DFT results

r²SCAN+rVV10 gives a (110)-oriented Rb6Au2Se surface (space group Immm) a work function of 1.9 eV. DFT (r2SCAN) predicts that the (10-12) surface of Ti2NbC3 (space group P-3m1) has a work function of 3.9 eV. DFT (r2SCAN) gives the (11-22) surface of Zr5Al3N (space group P63/mcm) a work function of 3.6 eV. DFT (r2SCAN) gives a (11-21)-oriented LaNi4Ga surface (space group P-6m2) (NSP calculation) a work function of 3.8 eV. DFT (r2SCAN) gives the (101) surface of KAg9Zn2 (space group I41/amd) a work function of 3.5 eV. DFT (r2SCAN) predicts that a (112)-oriented ScCu2 surface (space group I4/mmm) has a work function of 3.0 eV. DFT (r2SCAN) gives the (010) surface of NbNiAl (space group Amm2) a work function of 4.5 eV. DFT (r2SCAN) predicts that a (21-31)-oriented Mg2Rh3Si surface (space group R-3m) has a work function of 3.9 eV. DFT (r2SCAN) predicts that a (11-2)-oriented SrPd3P2 surface (space group C2/m) has a work function of 3.8 eV. DFT (r2SCAN) gives the (10-14) surface of Sc4HfN4 (space group R-3m) a work function of 2.7 eV. DFT (r2SCAN) gives a (131)-oriented SrLaAu3 surface (space group Cmcm) a work function of 3.0 eV. DFT (r2SCAN) predicts that a (101)-oriented Ti2NbAl5 surface (space group I4/mmm) has a work function of 4.1 eV. DFT (r2SCAN) predicts that the (113) surface of V4Mo3Al (space group P4/mmm) has a work function of 4.4 eV. DFT (r2SCAN) predicts that a (110)-oriented Fe3Rh surface (space group P4/mmm) has a work function of 4.7 eV. DFT (r2SCAN) gives a (001)-oriented α-molybdenum digermanide surface a work function of 4.7 eV. DFT (r2SCAN) gives the (001) surface of TiPt2 (space group Immm) a work function of 5.0 eV. r²SCAN+rVV10 predicts that a (103)-oriented Y3SiTe2 surface (space group Immm) has a work function of 3.2 eV. DFT (r2SCAN) gives the (511) surface of MnNi4 (space group Cmmm) a work function of 4.7 eV. r²SCAN+rVV10 gives a (101)-oriented AcAgBi2 surface (space group P4/nmm) a work function of 4.1 eV. DFT (r2SCAN) predicts that a (013)-oriented Co2CuGe2 surface (space group Pmma) has a work function of 4.7 eV. DFT (PBEsol) gives the (031) surface of MgCoGa (space group Imma) a work function of 4.0 eV. DFT (r2SCAN) gives a (110)-oriented SrIr4B4 surface (space group P42/n) a work function of 2.6 eV. r²SCAN+rVV10 predicts that the (010) surface of NdTiBi3 (space group Pbcm) has a work function of 4.2 eV. DFT (r2SCAN) gives a (321)-oriented CrIn4 surface (space group Im-3m) a work function of 4.1 eV. DFT (r2SCAN) gives a (210)-oriented Fe2CoGa surface (space group F-43m) a work function of 4.3 eV. r²SCAN+rVV10 predicts that a (0001)-oriented Ca5Sb3 surface (space group P63/mcm) has a work function of 2.3 eV. DFT (r2SCAN) gives a (10-12)-oriented InTi4N3 surface (space group P63/mmc) a work function of 3.3 eV. r²SCAN+rVV10 predicts that the (10-10) surface of BiInO2 (space group P63/mmc) has a work function of 3.9 eV. DFT (r2SCAN) predicts that a (001)-oriented Hf6TcFe5 surface (space group Immm) (NSP calculation) has a work function of 4.3 eV. DFT (r2SCAN) gives the (201) surface of Ti5Si4 (space group P41212) a work function of 4.2 eV. DFT (r2SCAN) gives a (001)-oriented BaCuN surface (space group C2/c) a work function of 2.0 eV. DFT (r2SCAN) predicts that a (110)-oriented Mo3Mn3B8 surface (space group Pmm2) has a work function of 4.7 eV.